First-principles data

monoclinic (P21/c) ZrO2 with Er on 6.25% of the cation sites and compensating vacancies on 1.56% of the O sites, clamped to the polar phase's (001) plane at +2% biaxial strain, in its own lowest orientation, one quasi-random Zr30Er2O63 cell / r²SCAN+rVV10 / effective coordination of Er atoms 6.8 / mean bond distance of Er to its bonded neighbours 2.263 Å / effective coordination of Zr atoms 6.6 / mean bond distance of Zr to its bonded neighbours 2.137 Å / effective coordination of O atoms 3.4 / mean bond distance of O to its bonded neighbours 2.144 Å
a-SiO2 slab with 4.1 surface OH per nm², trichloro(propyl)silane adsorbed, 1.45 nm² cell, gas at 10 Pa / transition-state theory on HSE06-D3(BJ)//r²SCAN+rVV10 (remark: not checked against measurements; one patch of a glass that a learned potential made; the slab has a lower form) / log10 θeq of the intact molecule at 250 °C, neglecting reactions -5.0